DFT results

According to DFT (PBEsol), neutral Si_Ir (site 1 of 3) in Ir4TaCa2Si3 (space group P-4m2) (30-atom supercell, referenced to the pure elements) has an energy of formation of 1.8 eV.

At the PET-MAD-S 1.6 (machine-learned potential) level, a neutral B interstitial in Hf3GaN2 (space group P63/mmc) (48-atom cell, from the pure elements) shows an energy of formation of 0.1 eV.

At the HSE06 hybrid DFT level, neutral As_P in Ca3As2P (space group P-62m) (36-atom supercell, referenced to the pure elements) (remark: doubtful: it includes the strain energy of another functional's geometry) shows an energy of formation of 0.0 eV.

At the DFT-LDA level, neutral V_Si (site 3 of 5) in Si5C3 (space group P3m1) (32-atom host supercell, Si-rich regime) (remark: doubtful: it includes the strain energy of another functional's geometry) shows an energy of formation of -1.7 eV.